r2SCAN gives an O atom (bonded to 2 Ga and 1 Zn; 3.68 Å from the defect) at interstitial H (charge +1; as a hydroxyl; nearest metals Ga at 2.3 Å, Zn at 2.3 Å, Ga at 2.4 Å, Ga at 2.5 Å and In at 2.8 Å) in amorphous mixed oxide of indium, gallium and zinc in the atomic proportions 1:4:1 (remark: not checked against measurements; a learned potential made the glass; without the cell's charged background, about 0.2 eV higher per unit of positive charge; with the core hole its sign may differ) an initial-state O 1s core-level binding energy shift relative to the O average in the defect-free film of -0.16 eV and an initial-state O 1s core-level shift (CLS) from the same atom's binding energy in the pristine structure of 0.23 eV.
r2SCAN gives an O atom (bonded to 2 In, 1 Ga and 1 Zn; 3.04 Å from the defect) at interstitial H (charge -1; as a hydroxyl; nearest metals Zn at 2.5 Å, Zn at 2.6 Å, Ga at 2.6 Å, Zn at 2.7 Å and Zn at 3.0 Å) in amorphous mixed oxide of indium, gallium and zinc in the atomic proportions 5:1:6 (remark: not checked against measurements; a learned potential made the glass; it may ionize in a larger cell; metals trap two of the electrons, and in HSE06 such forms are almost never as stable as charge +1; includes a lasting rearrangement of the glass; without the cell's charged background, about 0.2 eV higher per unit of positive charge; with the core hole its sign may differ) an initial-state O 1s core-level binding energy shift relative to the O average in the defect-free film of -0.16 eV and an initial-state O 1s core-level shift (CLS) from the same atom's binding energy in the pristine structure of -0.13 eV.
r2SCAN gives an O atom (bonded to 2 Ga and 2 Zn; to 2 Ga and 1 Zn without the defect; 2.84 Å from the defect) at interstitial H (charge -1; as a hydroxyl; nearest metals Zn at 2.5 Å, Ga at 2.6 Å, Ga at 2.6 Å, Zn at 2.7 Å and Zn at 2.9 Å) in amorphous ternary oxide containing gallium and zinc in a mole ratio of 1 to 1 (remark: not checked against measurements; a learned potential made the glass; metals trap two of the electrons; without the cell's charged background, about 0.2 eV higher per unit of positive charge; with the core hole its sign may differ) an initial-state O 1s core-level binding energy shift relative to the O average in the defect-free film of -0.31 eV and an initial-state O 1s core-level shift (CLS) from the same atom's binding energy in the pristine structure of -0.23 eV.
r2SCAN predicts that an O atom (bonded to 2 Ga and 1 Zn; 3.37 Å from the defect) at interstitial H (charge +1; as a hydroxyl; nearest metals Zn at 2.3 Å, In at 2.6 Å, Ga at 2.8 Å, Zn at 2.9 Å and Ga at 2.9 Å) in amorphous mixed oxide of indium, gallium and zinc in the atomic proportions 1:3:2 (remark: not checked against measurements; a learned potential made the glass; includes a lasting rearrangement of the glass; without the cell's charged background, about 0.2 eV higher per unit of positive charge; with the core hole its sign may differ) has an initial-state O 1s core-level binding energy shift relative to the O average in the defect-free film of -0.48 eV and an initial-state O 1s core-level shift (CLS) from the same atom's binding energy in the pristine structure of -0.16 eV.
r2SCAN predicts that an O atom (bonded to 1 In and 3 Zn; 3.36 Å from the defect) at an O vacancy (charge +2; the missing O was bonded to 3 In and 1 Zn; nearest metals In at 2.3 Å, In at 2.3 Å, In at 2.4 Å, Zn at 2.8 Å and Zn at 3.3 Å) in amorphous mixed oxide of indium, gallium and zinc in the atomic proportions 2:1:3 (remark: not checked against measurements; a learned potential made the glass; without the cell's charged background, about 0.2 eV higher per unit of positive charge; with the core hole its sign may differ) has an initial-state O 1s core-level binding energy shift relative to the O average in the defect-free film of 0.03 eV and an initial-state O 1s core-level shift (CLS) from the same atom's binding energy in the pristine structure of 0.10 eV.
r2SCAN gives an O atom (bonded to 2 In and 1 Ga; 3.40 Å from the defect) at interstitial H (charge -1; as H on metal; nearest metals In at 1.7 Å, Ga at 2.6 Å, In at 2.8 Å, In at 3.0 Å and In at 3.4 Å) in amorphous ternary oxide containing indium and gallium in a mole ratio of 2 to 1 (remark: not checked against measurements; a learned potential made the glass; usually not the lowest form at this charge; includes a lasting rearrangement of the glass; without the cell's charged background, about 0.2 eV higher per unit of positive charge; with the core hole its sign may differ) an initial-state O 1s core-level binding energy shift relative to the O average in the defect-free film of 0.10 eV and an initial-state O 1s core-level shift (CLS) from the same atom's binding energy in the pristine structure of 0.07 eV.
r2SCAN predicts that an O atom (bonded to 1 In and 3 Zn; 3.78 Å from the defect) at an O vacancy holding two H (charge +2; as one H on metal and a hydroxyl; the missing O was bonded to 3 In and 1 Zn; nearest metals Zn at 1.7 Å, In at 2.0 Å, In at 2.6 Å, In at 3.0 Å and In at 3.6 Å) in amorphous ternary oxide containing indium and zinc in a mole ratio of 1 to 3 (remark: not checked against measurements; a learned potential made the glass; without the cell's charged background, about 0.2 eV higher per unit of positive charge; with the core hole its sign may differ) has an initial-state O 1s core-level binding energy shift relative to the O average in the defect-free film of 0.46 eV and an initial-state O 1s core-level shift (CLS) from the same atom's binding energy in the pristine structure of 0.17 eV.
r2SCAN predicts that an O atom (bonded to 3 Ga; 4.00 Å from the defect) at interstitial H (charge -1; as a hydroxyl; nearest metals Ga at 2.3 Å, Ga at 2.4 Å, Ga at 2.6 Å, Zn at 2.7 Å and Ga at 3.1 Å) in amorphous Ga-Zn oxide (Ga:Zn = 5:1) (remark: not checked against measurements; a learned potential made the glass; metals trap two of the electrons; without the cell's charged background, about 0.2 eV higher per unit of positive charge; with the core hole its sign may differ) has an initial-state O 1s core-level binding energy shift relative to the O average in the defect-free film of 0.23 eV and an initial-state O 1s core-level shift (CLS) from the same atom's binding energy in the pristine structure of -0.35 eV.
r2SCAN predicts that an O atom (bonded to 4 In; 3.78 Å from the defect) at an O vacancy (charge 0; the missing O was bonded to 2 In and 2 Zn; nearest metals In at 1.9 Å, In at 1.9 Å, Zn at 2.2 Å, Zn at 2.3 Å and Ga at 3.4 Å) in a-InGaZnO4 obtained at a quenching rate of 3 K ps⁻¹ (remark: not checked against measurements; a learned potential made the glass; with the core hole its sign may differ) has an initial-state O 1s core-level binding energy shift relative to the O average in the defect-free film of 0.20 eV and an initial-state O 1s core-level shift (CLS) from the same atom's binding energy in the pristine structure of -0.20 eV.
r2SCAN gives an O atom (bonded to 2 In and 1 Zn; 3.30 Å from the defect) at interstitial H (charge +1; as a hydroxyl; nearest metals In at 2.7 Å, In at 2.8 Å, Zn at 2.8 Å, In at 2.9 Å and In at 3.1 Å) in amorphous In-Zn oxide (In:Zn = 2:1) (remark: not checked against measurements; a learned potential made the glass; without the cell's charged background, about 0.2 eV higher per unit of positive charge; with the core hole its sign may differ) an initial-state O 1s core-level binding energy shift relative to the O average in the defect-free film of -0.26 eV and an initial-state O 1s core-level shift (CLS) from the same atom's binding energy in the pristine structure of 0.02 eV.
r2SCAN predicts that an O atom (bonded to 2 In and 2 Zn; 3.45 Å from the defect) at an O vacancy (charge +2; the missing O was bonded to 1 In and 3 Zn; nearest metals Zn at 2.0 Å, Zn at 2.2 Å, Zn at 2.5 Å, In at 2.6 Å and In at 3.3 Å) in amorphous ternary oxide containing indium and zinc in a mole ratio of 1 to 5 (remark: not checked against measurements; a learned potential made the glass; without the cell's charged background, about 0.2 eV higher per unit of positive charge; with the core hole its sign may differ) has an initial-state O 1s core-level binding energy shift relative to the O average in the defect-free film of 0.08 eV and an initial-state O 1s core-level shift (CLS) from the same atom's binding energy in the pristine structure of -0.17 eV.
r2SCAN gives an O atom (bonded to 1 In, 1 Ga and 1 Zn; 3.09 Å from the defect) at an O vacancy (charge 0; the missing O was bonded to 2 In and 1 Ga; nearest metals Ga at 1.5 Å, In at 1.7 Å, In at 2.2 Å, Ga at 3.3 Å and Ga at 3.5 Å) in amorphous mixed oxide of indium, gallium and zinc in the atomic proportions 1:1:2 (remark: not checked against measurements; a learned potential made the glass; with the core hole its sign may differ) an initial-state O 1s core-level binding energy shift relative to the O average in the defect-free film of -0.33 eV and an initial-state O 1s core-level shift (CLS) from the same atom's binding energy in the pristine structure of -0.11 eV.
r2SCAN predicts that an O atom (bonded to 1 Ga and 2 Zn; 2.23 Å from the defect) at interstitial H (charge -1; as a hydroxyl; nearest metals Ga at 2.4 Å, Zn at 2.5 Å, Zn at 3.1 Å, Ga at 3.1 Å and Zn at 3.2 Å) in amorphous ternary oxide containing gallium and zinc in a mole ratio of 2 to 1 (remark: not checked against measurements; a learned potential made the glass; it may ionize in a larger cell; metals trap two of the electrons; without the cell's charged background, about 0.2 eV higher per unit of positive charge; with the core hole its sign may differ) has an initial-state O 1s core-level binding energy shift relative to the O average in the defect-free film of -0.10 eV and an initial-state O 1s core-level shift (CLS) from the same atom's binding energy in the pristine structure of -0.15 eV.
r2SCAN gives an O atom (bonded to 1 In and 3 Zn; 3.94 Å from the defect) at an O vacancy holding two H (charge +2; as one H on metal and a hydroxyl; the missing O was bonded to 2 In and 2 Zn; nearest metals In at 2.1 Å, Zn at 2.1 Å, Zn at 2.4 Å, In at 2.8 Å and Zn at 3.0 Å) in amorphous ternary oxide containing indium and zinc in a mole ratio of 1 to 2 (remark: not checked against measurements; a learned potential made the glass; without the cell's charged background, about 0.2 eV higher per unit of positive charge; with the core hole its sign may differ) an initial-state O 1s core-level binding energy shift relative to the O average in the defect-free film of -0.18 eV and an initial-state O 1s core-level shift (CLS) from the same atom's binding energy in the pristine structure of 0.11 eV.
r2SCAN gives an O atom (bonded to 3 Ga; 2.79 Å from the defect) at an O vacancy (charge +2; the missing O was bonded to 2 Ga; nearest metals Ga at 2.7 Å, Ga at 2.7 Å, Ga at 2.9 Å, Ga at 2.9 Å and Ga at 3.4 Å) in amorphous ternary oxide containing indium and gallium in a mole ratio of 1 to 5 (remark: not checked against measurements; a learned potential made the glass; includes a lasting rearrangement of the glass; without the cell's charged background, about 0.2 eV higher per unit of positive charge; with the core hole its sign may differ) an initial-state O 1s core-level binding energy shift relative to the O average in the defect-free film of 0.24 eV and an initial-state O 1s core-level shift (CLS) from the same atom's binding energy in the pristine structure of -0.13 eV.
r2SCAN gives an O atom (bonded to 1 In and 2 Ga; 2.66 Å from the defect) at an O vacancy holding one H (charge +1; as H on metal; the missing O was bonded to 1 In and 2 Ga; nearest metals Ga at 1.8 Å, Ga at 1.9 Å, In at 2.1 Å, Ga at 3.0 Å and Ga at 3.3 Å) in amorphous ternary oxide containing indium and gallium in a mole ratio of 1 to 2 (remark: not checked against measurements; a learned potential made the glass; without the cell's charged background, about 0.2 eV higher per unit of positive charge; with the core hole its sign may differ) an initial-state O 1s core-level binding energy shift relative to the O average in the defect-free film of 0.04 eV and an initial-state O 1s core-level shift (CLS) from the same atom's binding energy in the pristine structure of 0.10 eV.
r2SCAN predicts that an O atom (neighbours Ga at 1.88 Å (which has 4 O), Zn at 1.89 Å (3 O), Zn at 1.93 Å (4 O); 2.51 Å from the defect) at an O vacancy holding one H (charge -1; as H on metal; the missing O was bonded to 2 In and 2 Zn; nearest metals In at 1.7 Å, In at 2.0 Å, Zn at 2.3 Å, Zn at 2.9 Å and Ga at 3.6 Å) in amorphous In-Ga-Zn oxide (In:Ga:Zn = 5:1:3) (remark: not checked against measurements; a learned potential made the glass; it may ionize in a larger cell; metals trap two of the electrons, and in HSE06 such forms are almost never as stable as charge +1; without the cell's charged background, about 0.2 eV higher per unit of positive charge; with the core hole its sign may differ) has an initial-state O 1s core-level binding energy shift relative to the O average in the defect-free film of -0.37 eV and an initial-state O 1s core-level shift (CLS) from the same atom's binding energy in the pristine structure of -0.82 eV.
r2SCAN gives an O atom (bonded to 2 Ga and 1 Zn; 3.95 Å from the defect) at an O vacancy (charge +2; the missing O was bonded to 1 In, 1 Ga and 1 Zn; nearest metals Zn at 1.7 Å, Ga at 1.9 Å, In at 2.3 Å, Ga at 3.5 Å and Ga at 3.8 Å) in amorphous mixed oxide of indium, gallium and zinc in the atomic proportions 2:3:1 (remark: not checked against measurements; a learned potential made the glass; without the cell's charged background, about 0.2 eV higher per unit of positive charge; with the core hole its sign may differ) an initial-state O 1s core-level binding energy shift relative to the O average in the defect-free film of 0.40 eV and an initial-state O 1s core-level shift (CLS) from the same atom's binding energy in the pristine structure of 0.18 eV.
r2SCAN gives an O atom (bonded to 3 In and 1 Zn; 3.81 Å from the defect) at interstitial H (charge -1; as H on metal; nearest metals In at 1.8 Å, Zn at 2.6 Å, In at 3.1 Å, Zn at 3.1 Å and Zn at 3.1 Å) in amorphous ternary oxide containing indium and zinc in a mole ratio of 1 to 1 (remark: not checked against measurements; a learned potential made the glass; usually not the lowest form at this charge; without the cell's charged background, about 0.2 eV higher per unit of positive charge; with the core hole its sign may differ) an initial-state O 1s core-level binding energy shift relative to the O average in the defect-free film of 0.30 eV and an initial-state O 1s core-level shift (CLS) from the same atom's binding energy in the pristine structure of -0.04 eV.
r2SCAN gives an O atom (bonded to 1 Ga and 2 Zn; 3.72 Å from the defect) at interstitial H (charge +1; as a hydroxyl; nearest metals Ga at 2.4 Å, Ga at 2.5 Å, Zn at 2.6 Å, Zn at 2.7 Å and Ga at 2.9 Å) in amorphous mixed oxide of indium, gallium and zinc in the atomic proportions 1:3:6 (remark: not checked against measurements; a learned potential made the glass; without the cell's charged background, about 0.2 eV higher per unit of positive charge; with the core hole its sign may differ) an initial-state O 1s core-level binding energy shift relative to the O average in the defect-free film of 0.15 eV and an initial-state O 1s core-level shift (CLS) from the same atom's binding energy in the pristine structure of 0.11 eV.
r2SCAN predicts that an O atom (bonded to 3 In and 1 Zn; to 3 In without the defect; 2.57 Å from the defect) at an O vacancy with one H 2.6 Å away (charge -1; as H on metal; the missing O was bonded to 1 In, 1 Ga and 2 Zn; the metals nearest to the vacant site are Ga at 1.6 Å, In at 1.7 Å, Zn at 2.2 Å, Zn at 2.3 Å and Zn at 3.6 Å) in amorphous mixed oxide of indium, gallium and zinc in the atomic proportions 2:1:1 (remark: not checked against measurements; a learned potential made the glass; metals trap two of the electrons, and in HSE06 such forms are almost never as stable as charge +1; without the cell's charged background, about 0.2 eV higher per unit of positive charge; with the core hole its sign may differ) has an initial-state O 1s core-level binding energy shift relative to the O average in the defect-free film of -0.22 eV and an initial-state O 1s core-level shift (CLS) from the same atom's binding energy in the pristine structure of 0.12 eV.
r2SCAN gives an O atom (bonded to 3 In and 1 Zn; 2.87 Å from the defect) at an O vacancy (charge +2; the missing O was bonded to 2 In, 1 Ga and 1 Zn; nearest metals Zn at 2.3 Å, In at 2.5 Å, In at 2.7 Å, Ga at 2.9 Å and In at 3.1 Å) in amorphous mixed oxide of indium, gallium and zinc in the atomic proportions 3:1:1 (remark: not checked against measurements; a learned potential made the glass; without the cell's charged background, about 0.2 eV higher per unit of positive charge; with the core hole its sign may differ) an initial-state O 1s core-level binding energy shift relative to the O average in the defect-free film of 0.28 eV and an initial-state O 1s core-level shift (CLS) from the same atom's binding energy in the pristine structure of 0.17 eV.
r2SCAN predicts that an O atom (bonded to 2 In and 2 Ga; 2.66 Å from the defect) at interstitial H (charge -1; as a hydroxyl; nearest metals Zn at 2.4 Å, In at 2.6 Å, In at 2.7 Å, In at 3.0 Å and In at 3.3 Å) in amorphous mixed oxide of indium, gallium and zinc in the atomic proportions 4:1:1 (remark: not checked against measurements; a learned potential made the glass; metals trap two of the electrons, and in HSE06 such forms are almost never as stable as charge +1; includes a lasting rearrangement of the glass; without the cell's charged background, about 0.2 eV higher per unit of positive charge; with the core hole its sign may differ) has an initial-state O 1s core-level binding energy shift relative to the O average in the defect-free film of -0.13 eV and an initial-state O 1s core-level shift (CLS) from the same atom's binding energy in the pristine structure of -0.06 eV.
r2SCAN gives an O atom (bonded to 3 In and 1 Zn; to 4 In without the defect; 2.80 Å from the defect) at an O vacancy holding one H (charge +1; as H on metal; the missing O was bonded to 1 In and 2 Zn; nearest metals Zn at 1.8 Å, Zn at 1.9 Å, In at 2.0 Å, In at 3.2 Å and In at 3.7 Å) in amorphous ternary oxide containing indium and zinc in a mole ratio of 5 to 1 (remark: not checked against measurements; a learned potential made the glass; without the cell's charged background, about 0.2 eV higher per unit of positive charge; with the core hole its sign may differ) an initial-state O 1s core-level binding energy shift relative to the O average in the defect-free film of -0.27 eV and an initial-state O 1s core-level shift (CLS) from the same atom's binding energy in the pristine structure of -0.09 eV.
r2SCAN predicts that an O atom (bonded to 3 In and 1 Ga; 2.52 Å from the defect) at an O vacancy holding one H (charge -1; as H on metal; the missing O was bonded to 3 In and 1 Ga; nearest metals Ga at 1.7 Å, In at 1.9 Å, In at 2.4 Å, In at 2.5 Å and In at 3.6 Å) in amorphous In-Ga oxide (In:Ga = 3:1) (remark: not checked against measurements; a learned potential made the glass; it may ionize in a larger cell; metals trap two of the electrons, and in HSE06 such forms are almost never as stable as charge +1; without the cell's charged background, about 0.2 eV higher per unit of positive charge; with the core hole its sign may differ) has an initial-state O 1s core-level binding energy shift relative to the O average in the defect-free film of -0.36 eV and an initial-state O 1s core-level shift (CLS) from the same atom's binding energy in the pristine structure of -0.12 eV.
r2SCAN gives an O atom (bonded to 3 In and 1 Zn; 3.64 Å from the defect) at an O vacancy (charge +2; the missing O was bonded to 3 In; nearest metals In at 1.8 Å, In at 2.4 Å, In at 2.5 Å, In at 3.2 Å and In at 3.3 Å) in amorphous In-Ga-Zn oxide (In:Ga:Zn = 10:1:1) (remark: not checked against measurements; a learned potential made the glass; without the cell's charged background, about 0.2 eV higher per unit of positive charge; with the core hole its sign may differ) an initial-state O 1s core-level binding energy shift relative to the O average in the defect-free film of 0.07 eV and an initial-state O 1s core-level shift (CLS) from the same atom's binding energy in the pristine structure of -0.39 eV.
r2SCAN gives an O atom (bonded to 3 Ga; 2.98 Å from the defect) at an O vacancy (charge +2; the missing O was bonded to 3 Ga; nearest metals Ga at 1.6 Å, Ga at 2.5 Å, Ga at 2.7 Å, Ga at 3.2 Å and Ga at 3.3 Å) in amorphous Ga2O3 (remark: not checked against measurements; a learned potential made the glass; without the cell's charged background, about 0.2 eV higher per unit of positive charge; with the core hole its sign may differ) an initial-state O 1s core-level binding energy shift relative to the O average in the defect-free film of 1.03 eV and an initial-state O 1s core-level shift (CLS) from the same atom's binding energy in the pristine structure of 0.64 eV.
r2SCAN gives an O atom (bonded to 2 Ga; to 1 In and 2 Ga without the defect; 3.69 Å from the defect) at interstitial H (charge -1; as a hydroxyl; nearest metals Ga at 2.3 Å, In at 2.5 Å, Ga at 2.5 Å, In at 2.6 Å and In at 2.9 Å) in amorphous mixed oxide of indium, gallium and zinc in the atomic proportions 3:2:1 (remark: not checked against measurements; a learned potential made the glass; metals trap two of the electrons, and in HSE06 such forms are almost never as stable as charge +1; includes a lasting rearrangement of the glass; without the cell's charged background, about 0.2 eV higher per unit of positive charge; with the core hole its sign may differ) an initial-state O 1s core-level binding energy shift relative to the O average in the defect-free film of -1.13 eV and an initial-state O 1s core-level shift (CLS) from the same atom's binding energy in the pristine structure of -1.09 eV.
r2SCAN predicts that an O atom (bonded to 2 In, 1 Ga and 1 Zn; 2.77 Å from the defect) at an O vacancy with one H 2.9 Å away (charge -1; as H on metal; the missing O was bonded to 2 Ga and 1 Zn; the metals nearest to the vacant site are In at 2.1 Å, In at 2.1 Å, Zn at 2.2 Å, Zn at 3.3 Å and Ga at 3.4 Å) in amorphous mixed oxide of indium, gallium and zinc in the atomic proportions 2:1:2 (remark: not checked against measurements; a learned potential made the glass; it may ionize in a larger cell; metals trap two of the electrons, and in HSE06 such forms are almost never as stable as charge +1; includes a lasting rearrangement of the glass; without the cell's charged background, about 0.2 eV higher per unit of positive charge; with the core hole its sign may differ) has an initial-state O 1s core-level binding energy shift relative to the O average in the defect-free film of -0.10 eV and an initial-state O 1s core-level shift (CLS) from the same atom's binding energy in the pristine structure of 0.32 eV.
r2SCAN predicts that an O atom (bonded to 1 In and 2 Ga; 2.75 Å from the defect) at interstitial H (charge -1; as H on metal; nearest metals Ga at 1.5 Å, Ga at 2.6 Å, Ga at 2.9 Å, In at 2.9 Å and Ga at 3.0 Å) in amorphous ternary oxide containing indium and gallium in a mole ratio of 1 to 1 (remark: not checked against measurements; a learned potential made the glass; usually not the lowest form at this charge; includes a lasting rearrangement of the glass; without the cell's charged background, about 0.2 eV higher per unit of positive charge; with the core hole its sign may differ) has an initial-state O 1s core-level binding energy shift relative to the O average in the defect-free film of -0.06 eV and an initial-state O 1s core-level shift (CLS) from the same atom's binding energy in the pristine structure of -0.20 eV.
r2SCAN gives an O atom (bonded to 1 In and 3 Zn; 3.22 Å from the defect) at an O vacancy holding one H (charge -1; as H on metal; the missing O was bonded to 2 In, 1 Ga and 1 Zn; nearest metals Zn at 1.9 Å, In at 2.3 Å, In at 2.3 Å, Ga at 2.5 Å and In at 3.4 Å) in amorphous mixed oxide of indium, gallium and zinc in the atomic proportions 1:2:1 (remark: not checked against measurements; a learned potential made the glass; it may ionize in a larger cell; metals trap two of the electrons, and in HSE06 such forms are almost never as stable as charge +1; without the cell's charged background, about 0.2 eV higher per unit of positive charge; with the core hole its sign may differ) an initial-state O 1s core-level binding energy shift relative to the O average in the defect-free film of 0.39 eV and an initial-state O 1s core-level shift (CLS) from the same atom's binding energy in the pristine structure of 0.02 eV.
r2SCAN gives an O atom (bonded to 1 In, 1 Ga and 2 Zn; 2.67 Å from the defect) at an O vacancy (charge +2; the missing O was bonded to 2 In, 1 Ga and 1 Zn; nearest metals In at 1.9 Å, Ga at 2.0 Å, In at 2.6 Å, In at 2.9 Å and Zn at 3.2 Å) in amorphous In-Ga-Zn oxide (In:Ga:Zn = 3:1:2) (remark: not checked against measurements; a learned potential made the glass; includes a lasting rearrangement of the glass; without the cell's charged background, about 0.2 eV higher per unit of positive charge; with the core hole its sign may differ) an initial-state O 1s core-level binding energy shift relative to the O average in the defect-free film of 0.34 eV and an initial-state O 1s core-level shift (CLS) from the same atom's binding energy in the pristine structure of 0.22 eV.